Calculated properties

compound; symmetry; system; functional; remark; result
WO2Cl2 on Si-terminated tetragonal WSi2(112) in the presence of preadsorbed chlorine (8.0 × 10¹⁴ atoms/cm²); -; 1.24 nm² of surface per periodic cell; optB88-vdW//rev-vdW-DF2; "the same calculation in rev-vdW-DF2 missed its lab check on clean surfaces; the surface itself rearranges; the layer rearranges into a higher form than its reference, and a lower one may exist; an adsorbed state may be short-lived; the layer has a lower arrangement that the search missed; may include a further rebuilding of the surface"; energy of adsorption (negative = exothermic) -0.59 eV
TiC; Fm-3m; interstitial He, most stable site, He takes a site of C and pushes that atom out, He next to 6 Ti and 4 C, host C displaced off the lattice sites; r2SCAN; -; "Bader charge on He -0.11 e; QTAIM atomic basin volume of He 5.2 Å³"
gaseous TiH2; -; name: titanium dihydride; binary-encounter-Bethe (BEB) theory on G0W0 levels//ωB97X-D3(BJ); not checked against measurements; "electron-impact TICS at 8 eV 0.0184 Å²; electron-impact TICS at 10 eV 0.300 Å²; electron-impact TICS at 12 eV 1.06 Å²; electron-impact TICS at 15 eV 2.21 Å²; electron-impact TICS at 20 eV 3.58 Å²; electron-impact TICS at 30 eV 4.98 Å²"
monoclinic ZrO2; P21/c, monoclinic; C_O-Si_Zr complex, charge +1, spin 1/2, on the O site with 4 Zr at a mean 2.21 Å, about C1 symmetry, nucleus: O with 3 Zr at 2.07 to 2.14 Å, 2.74 Å from the atom with the most spin; r2SCAN on HSE06 geometries; this charge is never the stable one; "¹⁷O NQCC -1.14 MHz; spin density integrated over the atom's Voronoi cell 0.024 electrons"
reaction TiCp(NH)Cl3* → Ti(HCl)CpNCl2* on N/Ti-terminated TiN(100); -; -; rev-vdW-DF2; this method puts whole depositions too far uphill; ΔEr (each adsorbed species calculated separately) 1.90 eV
low quartz (SiO2); -; C_O-S_O complex, ground-state structure at each charge state q; r2SCAN; "the supercell may bias an open shell's anisotropy; not checked against measurements"; "P_min (q = +1, EF at VBM), lowest principal value of the elastic dipole tensor Pij (P > 0 for expansion) -4.5 eV; intermediate principal component of the defect elastic dipole in charge state +1, Fermi energy at the valence-band maximum, positive for a defect that expands the host 2.9 eV; most positive principal value of the elastic dipole tensor for charge state +1, Fermi level pinned at the VBM (positive for an expansive defect) 7.7 eV"
HCl-modified H-Si(111) (originally one H on each top Si, 5.2 HCl/nm² added); -; recoil ejection of SiCl3 from the surface, kick along the outward normal to the group SiCl3 as a whole, which has 1 Si-Si bond to the surface and whose Si lies 1.72 Å below the highest atom, 1.15 nm² cell at 0 K, one trajectory after a recoil of 6.102 eV, the departing fragment being the kicked atoms with any ligands that hung on them, less any that have broken away; r2SCAN molecular dynamics; -; force pulling the departing fragment back at t = 185.59 fs -0.03 eV/Å
gas-phase oxidative addition Cu(hfac) + CH3CH2I → Cu(C2H5)(hfac)I; -; hfac: hexafluoroacetylacetonate; ωB97X-D3(BJ); a species has a lower, rearranged form; charge on the copper centre in the product by Hirshfeld partitioning 0.49 e